crystal	case	method	remark	nuclear quadrupole coupling constant of ¹⁷O [MHz]	site spin magnetisation (Voronoi-cell integration) [electrons]
m-HfO<sub>2</sub>	Ta–Ca defect pair (Ta<sub>Hf</sub>–Ca<sub>Hf</sub>), charge 0, spin 1/2, about C1 symmetry, nucleus: O with 2 Hf at 2.04 to 2.11 Å, 1 O at 2.12 Å and 1 Ca at 2.35 Å, with the most spin	r²SCAN on HSE06 geometries	this charge is never the stable one	-9.45	0.565